Computed values

CrB-type YSi, r²SCAN geometry, c < a < b setting / HSE / average Fermi velocity 5.98 ×10⁵ m/s
phosphosilicate glass with one P to eight Si (modelled as Si32P4O74), reaction Si-O + H2 → Si-H + H-O of one molecule with one Si-O bond, at one 1.62 Å bond picked as typical, with the attacked Si bonded to 4 O, and the leaving O to 2 Si at an angle of 148° to the bond / r2SCAN on r2SCAN+rVV10 geometries (remark: not checked against measurements; the glass is a bond-switching model) / energy of the pre-reaction complex relative to the gas-phase molecule and the bare glass 0.17 eV